DFT results

compound & case & theory & remark & result \\
\hline
an O vacancy in amorphous In-Ga oxide (In:Ga = 3:1) & mean over sites, Fermi level at the conduction band minimum, against ½O2 & HSE06 & a learned potential made the glass; not checked against measurements; some of its traps are shallow in r2SCAN, and may ionise in a larger cell & defect formation energy, q = 0 3.51 eV \\
CH$_3$I adsorbed on the Co/Si-terminated CoSi$_2$(110) surface & - & r²SCAN+rVV10//rev-vdW-DF2 & the same calculation in rev-vdW-DF2 missed its lab check & binding energy to the surface (negative if bound) -0.89 eV; energy of formation from CH$_4$(g), HI(g) and H$_2$(g) -0.16 eV \\
a-SiO$_2$ functionalized with OH at 4.1 groups/nm² & intact adsorbed AlMe3, at a coverage of 0.69/nm² & r²SCAN on r²SCAN+rVV10 geometries & one small patch, and a learned potential made the glass; the surface is metastable, as it has a lower form; at best metastable, as a reacted form is lower & adsorbate-induced vacuum level shift relative to the adsorbate-free surface 0.50 eV \\
4H-SiC & substitutional copper impurity at the silicon site, most stable geometry for each charge state & HSE06 & not checked against measurements & formation energy relative to the unstrained crystal at -1.5% hydrostatic volume strain, defect charge 0 74 meV; formation energy relative to the unstrained crystal at +1.5% hydrostatic volume strain, defect charge 0 -75 meV; formation enthalpy change of the defect in charge state 0 with -2% equibiaxial strain in the (001) plane 157 meV; formation enthalpy change of the defect in charge state 0 with +2% equibiaxial strain in the (001) plane -196 meV; ΔE$_{form}$ (-1% strain, uniaxial stress ∥ [100], q = 0, most stable orientation) 32 meV; ΔE$_{form}$ (+1% strain, uniaxial stress ∥ [100], q = 0, most stable orientation) -39 meV \\